First-principles data

We ran optB86b-vdW on a bilayer of GaSe-type GaInS2 (S-In-Ga-S from the bottom) on PtSe2 in AbC AbbA stacking (sites lettered from the bottom, anions in capitals, strained to a common lattice) (remark: not checked against measurements; sensitive to the choice of valence shells) and found that its perpendicular distance between facing atomic planes of neighbouring layers is 2.913 angstrom. When a regular Si-N bond near the Si3N4/Si(001) interface (1.8 Å into the amorphous Si3N4 from interface 1, total charge 0, reaction: among the atoms of Si-N + H2O, a step that breaks Si-N and O-H and forms Si-O and N-H) is calculated with r2SCAN+rVV10 (remark: one path at one site in one model; a more direct path may be much lower; not checked against measurements), the forward energy barrier is 1.29 eV and the backward barrier is 1.46 eV. When N on O's site next to interstitial H in theta-Al2O3 (C2/m) (charge -1, spin 1/2, on the O site with 3 Al at a mean 1.83 Å, about Cs symmetry, nucleus: Al with 4 O at 1.78 to 1.84 Å, 2.18 Å from the atom with the most spin, mean of 2 alike) is calculated with HSE06 hybrid DFT (remark: this charge is never the stable one), the ²⁷Al nuclear quadrupole coupling constant (NQCC) is 3.58 MHz, the EFG asymmetry parameter η is 0.24, the local spin population from Voronoi analysis is 0.138 electrons, the s-orbital spin population in the atom's PAW sphere is 0.027 electrons, the p-orbital spin population in the atom's PAW sphere is 0.040 electrons and the integrated d spin density inside the atomic PAW sphere is 0.020 electrons. We ran r2SCAN+rVV10 on rev-vdW-DF2 geometries on an ordered monolayer of the carboxylic acid C9H18O2 (R-COOH → RCOO* + H*, R = octyl, H* on a surface anion) on clean RuO2(110) surface (remark: this kind of calculation missed its lab check; r2SCAN+rVV10's magnetism here may be an artefact; at one density or more, not every molecule is bonded to the surface; at one density or more, protons moved, so the layer isn't quite the equation's product; at one density or more, without spin, though the layer may be magnetic) and found that its packing density with the lowest energy per molecule among 2.55, 3.4 and 5.1 is 2.55 molecules/nm². We ran RPBE//rev-vdW-DF2 on the reaction Rh(acac)(cod)* → Rh(acac)* + cod* on Rh(111) precovered with 7.6 O per nm² (1.57 nm² cell, acac: acetylacetonate, cod: 1,5-cyclooctadiene) (remark: the layer has a lower arrangement that the search missed; the layer rearranges into a higher form than its reference, and a lower one may exist; the search may have missed a lower arrangement of the layer; only an estimate, as no saddle converged) and found that its saddle-point energy with respect to the gaseous reactant is 2.24 eV. When an O atom (bonded to 2 In and 2 Zn; 2.76 Å from the defect) at an O vacancy with two H 4.3 Å away (charge 0; as two H on metals; the missing O was bonded to 4 In; the metals nearest to the vacant site are In at 2.2 Å, In at 2.7 Å, In at 2.7 Å, In at 2.9 Å and Zn at 3.0 Å) in amorphous InZnO_x (In/Zn = 1/2) is calculated with HSE06 on r2SCAN geometries (remark: such values missed their lab check; a learned potential made the glass; includes a lasting rearrangement of the glass), the C_Q(¹⁷O) is 1.77 MHz. When an In atom (bonded to 5 O; 2.70 Å from the defect) at interstitial H (charge +1; as a hydroxyl; nearest metals Zn at 2.5 Å, Zn at 2.5 Å, In at 2.7 Å, In at 2.7 Å and In at 2.7 Å) in amorphous In-Ga-Zn-O (In:Ga:Zn = 1:1:2) is calculated with r2SCAN meta-GGA (remark: such values missed their lab check, which had only other elements; a learned potential made the glass; includes a lasting rearrangement of the glass), the ¹¹⁵In quadrupolar coupling constant C_Q is -259 MHz and the EFG asymmetry parameter η is 0.71. We ran PBEsol on HSE06 geometries on Al on Sn's site next to Al on Sn's site in rutile SnO2 (P42/mnm) (charge 0, spin 1, about C1 symmetry, nucleus: Al with 6 O at 1.84 to 2.12 Å, part of the defect, 2.12 Å from the atom with the most spin) (remark: not a gapped ground state in this method; the isotropic part lacks core polarization) and found that its ²⁷Al Fermi contact coupling A_iso is -12.5 MHz and its ²⁷Al anisotropic hyperfine constant b (A∥ = a + 2b) is -0.24 MHz. We ran HSE06 hybrid DFT on O interstitial near the amorphous ZrO2/amorphous Al2O3 interface (4.9 Å into the amorphous Al2O3 from interface 1, bonded to 2 Al + 1 O at charge +2, bonded to 4 Al at charge -2) (remark: one site in one model) and found that its integrated spin density in charge state +2 is 0.00 μB, its closest-neighbor bond length of the O atom, to another O, charge state +2 is 1.370 angstrom and its intrinsic atomic orbital (IAO) partial charge of O in charge state +2 is -0.37 e. When a gain peak (mostly the O-H stretch of weakly hydrogen-bonded OH bonded to Si) in the infrared difference spectrum (after less before, reacting groups only, field normal to the surface, 20 cm-1 line width) of the step O-Hf(OMe)3* + H2S → O-Hf(OMe)2(SH)* + MeOH (earlier: Hf(OMe)4 monomer binds at O-H and loses OMe as MeOH) on (101)-oriented alpha-cristobalite SiO2 with 4.9 Q3 Si-OH surface sites per nm² (1.6 nm² cell) is calculated with r2SCAN+rVV10 (remark: not checked against measurements; the product may have lower forms), the height-matched single-line IR intensity gained per simulation cell is 160 km/mol. We ran r2SCAN+rVV10//rev-vdW-DF2 on Hf(N(CH3)2)3Cp adsorbed on Si-terminated HfSi(210) (axes b < c < a) (remark: the same calculation in rev-vdW-DF2 missed its lab check) and found that its formation energy E_f with respect to Hf(N(CH3)2)3Cp(g) is -1.80 eV and its formation energy (reference phases: Hf(s), CH4(g), NH3(g), H2(g)) is 8.57 eV. We ran r2SCAN+rVV10 on one Fe atom on free-standing monolayer 1H-WS2 with O in place of one S of the upper face (remark: not checked against measurements; the path crosses beside the opening; assumes that the spin changes freely) and found that its E_b(top→bottom) through the sheet, referenced to the landing site is 2.38 eV and its energy barrier for penetration through the sheet from below, measured from the landing site is 2.47 eV. When ZnI* + * → Zn* + I* on Cu(111), with * a surface site is calculated with r2SCAN+rVV10//rev-vdW-DF2 (remark: the same calculation in rev-vdW-DF2 missed its lab check; an adsorbate has partly split; no saddle was found on the path), the maximum energy along the proposed reaction path, relative to the adsorbed reactant is 0.00 eV. We ran HSE06 ΔSCF on r2SCAN+rVV10 geometries on a C atom (bonded to 2 C and 2 Co) of intact adsorbed dicobalt hexacarbonyl tert-butylacetylene on F-terminated m-HfO2(-111) (18.3 F nm⁻²) (coverage 0.76 per nm²) (remark: not checked against measurements; the surface is metastable, as it has a lower form; a bond of the surface opens; less sure, as electrons probably drifted into a level that the hole pulls down) and found that its core-level C 1s binding-energy shift (relative to C bonded to 2 C and 2 Co in gaseous CCTBA) is 0.15 eV. We ran r2SCAN meta-GGA on F on N's site with added H near the interface of Si3N4 on the polar faces of GaN (6.1 Å into the GaN from interface 1, the Ga face, (0001), of GaN against Si3N4) (remark: one site in one model; shallow levels aren't counted) and found that its stable charge state at the VBM of GaN is 3 e and its most stable defect charge when the Fermi energy is at the bottom of the GaN conduction band is 1 e. We ran r2SCAN meta-GGA on vacancy-mediated migration of Mo in gold dialuminide (Fm-3m) (on Al's site, paired with a vacancy of Al) (remark: not checked against measurements; may not be converged with the cell's size) and found that its vacancy–solute binding energy, positive for attraction is 1.16 eV.